| formula | symmetry | case | method | remark | result |
|---|---|---|---|---|---|
| shorted MIM structure with cobalt-terminated CoAl(001) plates and a (001)-oriented P4mm KNbO3 insulator | - | 17 cation layers, KO-terminated, CsCl-type CoAl strained to match the film, abrupt interfaces, single domain | LDA on r²SCAN+rVV10 geometries | not checked against measurements; sensitive to spin; carriers spilled into the film in r2SCAN+rVV10, so barriers and fields reflect a pinned band edge, not the interface | out-of-plane electric field in the film (negative if it opposes the polarization) -2.0 MV/cm |
| methylated a-SiO2 representing SiOCH, with surface densities of 2.8 nm⁻² for Si-CH3 and 1.4 nm⁻² for OH | - | reaction O-H* + SiMe2(nOct)(NMe2) → O-SiMe2(nOct)* + HNMe2 (SiMe2(nOct)(NMe2) = (dimethylamino)dimethyl(octyl)silane), 2.90 nm² supercell | HSE06-D3(BJ)//r²SCAN+rVV10 | not checked against measurements; one patch of a glass that a learned potential made; the slab may have a lower form | reaction energy (from the separated reactants to the adsorbed products) -1.72 eV; reaction energy (from the separated reactants to the separated products) -1.32 eV; desorption energy of the gaseous product 0.40 eV |
| beta-silicon nitride | #176 | vacancy-vacancy pair (V(Si)–V(N)), at the N site with 3 Si neighbors (average distance 1.73 Å), spin moment 2 μB in the +1 charge state and 1 μB in the 0 charge state | HISS | such values missed their lab check | emission width at 0 K (electron capture at charge +1) 0.64 eV |
| oxygen interstitial (O_i) in low-density amorphous InGaZnO4, density 4.75 g/cc | - | at a site where it rests at charge 0 as a peroxide ion, with O bonded to Ga at 1.91 Å, In at 2.21 Å, and O bonded to Zn at 2.06 Å, In at 2.22 Å, Fermi level at the conduction band minimum, against ½O2 | r²SCAN | a learned potential made the glass; not checked against measurements, and a related check on crystals missed; a single hole may be bound too weakly; one site in one model; a lower form of another sort isn't counted | formation energy (charge -1) -0.34 eV |